methylated amorphous SiO2 with 2.8 Si-CH3/nm² and 1.4 OH/nm² (model of SiOCH), reaction O-H* + Si(OH)(OtBu)3 → O-Si(OH)(OtBu)2* + tBuOH (Si(OH)(OtBu)3 = tris(tert-butoxy)(hydroxy)silane), 10 Pa gas pressure, 1.45 nm² cell; transition-state theory on optB88-vdW//r2SCAN+rVV10 (remark: r2SCAN+rVV10 missed its lab check on sticking probabilities; one patch of a glass that a learned potential made; the slab may have a lower form); log10(r_net / s⁻¹) per site at 150 °C, competing reactions neglected: -1.8; log10(r_net / s⁻¹) per site at 250 °C, competing reactions neglected: -2.2; log10(r_net / s⁻¹) per site at 350 °C, competing reactions neglected: -2.5; log10(r_net / s⁻¹) per site at 450 °C, competing reactions neglected: -2.7
amorphous InGaZnO4 (cooled at 3 K/ps), O atom (of a hydroxyl; neighbours Ga at 2.03 Å (which has 5 O), In at 2.26 Å (6 O), Zn at 2.38 Å (5 O); H at 0.968 Å; 0.97 Å from the defect) at interstitial H (charge +1; as a hydroxyl; nearest metals Ga at 2.5 Å, Zn at 2.7 Å, Zn at 2.7 Å, In at 2.8 Å and Zn at 2.8 Å); HSE06 ΔSCF on r2SCAN geometries (remark: a learned potential made the glass; without the cell's charged background, about 0.2 eV higher per unit of positive charge); O 1s core-level shift (CLS) from the mean O binding energy in the pristine film: 1.51 eV